DFT results

1. HfSc2Mn3Ge3 (Amm2): optB88-vdW (remark: doubtful: it includes the strain energy of another functional's geometry) mixing energy relative to ScMnGe and HfMnGe in the P-62m structure -3.774 meV/atom